DFT results

With DFT-PBEsol, we obtain for NbCoPb (F-43m) a shear modulus (Hill average) of 66.71 GPa, a Young's modulus (Hill average) of 175.7 GPa, an elastic constant C11 of 289.0 GPa, an elastic constant C12 of 95.31 GPa, an elastic constant C44 of 51.78 GPa and a Poisson's ratio (Hill average) of 0.317.

Calculations on NbI3Br (C2/m) with rVV10 yield a shear modulus (Hill average) of 9.52 GPa, a Young's modulus (Hill average) of 24.64 GPa, a highest zone-centre vibration of the computed cell of 250.9 cm⁻¹ and a Poisson's ratio (Hill average) of 0.294.

With PET-OMAD-S (machine-learned potential), we obtain for Sc2Ir6B (Fm-3m) a shear modulus (Hill average) of 118.5 GPa, a Young's modulus (Hill average) of 307.1 GPa, an elastic constant C11 of 392.1 GPa, an elastic constant C12 of 179.0 GPa, an elastic constant C44 of 127.2 GPa and a Poisson's ratio (Hill average) of 0.295.

With DFT-PBEsol, we obtain for Tl2HgSnTe4 (I-42m) a shear modulus (Hill average) of 13.96 GPa, a Young's modulus (Hill average) of 35.59 GPa, an elastic constant C11 of 37.99 GPa, an elastic constant C12 of 18.65 GPa, an elastic constant C13 of 18.19 GPa and an elastic constant C33 of 54.12 GPa.